Si, C_Si–Au_Si pair, charge 0, spin 1/2, about Cs symmetry, nucleus: Au with 1 C at 2.23 Å and 3 Si at 2.47 to 2.52 Å, part of the defect, 2.52 Å from the atom with the most spin by PBEsol on HSE06 geometries → Voronoi spin population of the atom 0.150 electrons